Computed values

Sb₂TeSe₂ (011̄8) surface (R3̄m), top layer Se, then Sb, from the bulk band edges
functional: DFT-HSE06
ionization energy: 4.9 eV

MgGeP₂ (I4̄2d), O_{P} defect
functional: r²SCAN with HSE06 band edges
transition level above valence band (+1/0): 0.45 eV
transition level below conduction band (+1/0): 1.66 eV
transition level above valence band (0/-1): 1.24 eV
transition level below conduction band (0/-1): 0.87 eV